decomposition of surface-bound CH₂CCHCCH₂ to surface-bound CH₂CCHCCH and hydrogen adatom on Mo(111)
functional: non-spin-polarized r²SCAN+rVV10//rev-vdW-DF2 in VASP
remark: the same calculation in rev-vdW-DF2 missed its lab check; these minima needn't be the lowest
forward barrier from the local minimum just before the transition state: 0.121 eV
reverse barrier from the local minimum just after the transition state: 0.297 eV